DFT results

According to HSEsol, the magnesium-hafnium pair (Mg(Ga)–Hf(Ga)) in β-gallium(III) oxide (space group C2/m, #12) (most stable geometry for each charge state) (remark: the supercell may bias an open shell's anisotropy; not checked against measurements) has a lowest eigenvalue of the elastic dipole tensor in charge state +1, with the Fermi level at the VBM (positive for lattice expansion) of 11.1 eV, a middle eigenvalue of the elastic dipole tensor, charge state +1, E_F at the valence band maximum (positive for lattice expansion) of 14.5 eV and a highest principal component of the elastic dipole tensor, P_max (charge state +1, Fermi level at the valence band maximum, positive for expansion of the host) of 15.9 eV. According to HSE06, the fluorine-calcium pair (F(O)–Ca(Y)) in cubic yttria (space group Ia-3, #206) (most stable geometry for each charge state) (remark: the supercell may bias an open shell's anisotropy; not checked against measurements) has a lowest eigenvalue of the elastic dipole tensor in charge state -1, with the Fermi level at the VBM (positive for lattice expansion) of 3.5 eV, a middle eigenvalue of the elastic dipole tensor, charge state -1, E_F at the valence band maximum (positive for lattice expansion) of 5.5 eV and a highest principal component of the elastic dipole tensor, P_max (charge state -1, Fermi level at the valence band maximum, positive for expansion of the host) of 6.1 eV.